## Ta2O3Br3 (space group Pmmm), gap: G0W0
the Bethe-Salpeter equation (on r2SCAN's bands) results
E<sub>b</sub>^BSE (lowest singlet exciton): 0.619 eV
offset above S<sub>1</sub> of the lowest singlet exciton that is not optically dark: 23 meV
singlet–triplet energy gap ΔE<sub>ST</sub>: 318.1 meV